We ran r2SCAN meta-GGA on tetragonal Ni₆AlTe₂ (space group I4mm) (uniaxial strain ε = -1.5% along [001]) and found that its average transverse strain is 0.659 %.

When trigonal MgCdZn₄Se₆ (space group P3m1) (uniaxial strain ε = -2.25% along [1-100]) is calculated with HSE06 hybrid DFT, the average transverse strain is 0.709 %.